DFT results

Compound  System  Theory  Remark  E_seg at the most stable site (reference: most stable site in bulk Rh, negative = bound) [eV]
Mn at the grain boundary of a Σ7 (321)[-111] symmetric tilt bicrystal of fcc Rh  1.23 solute atoms per nm²  r2SCAN  this method missed its lab check  -0.07